{"compound": "(111)-oriented polar orthorhombic Hf0.5Zr0.5O2 (space group Pca2_1) between short-circuited (0001)-oriented ruthenium electrodes", "system": "6 cation planes thick, ordered alloy, hcp Ru strained to fit the film, abrupt single-domain model, polarization counted from cubic fluorite, with V in place of all the outermost cations and 1/2 O added for each outermost cation at its top interface, polarized away from the top interface, at the interface that the polarization points toward", "method": "r2SCAN+rVV10", "remark": "not checked against measurements", "number of contacts per unit area between film Hf and electrode Ru atoms [per nm²]": 13.3, "minimum distance between Hf in the film and Ru in the electrode [Å]": 3.00, "average length of interfacial contacts between Hf atoms of the film and Ru atoms of the electrode [Å]": 3.31}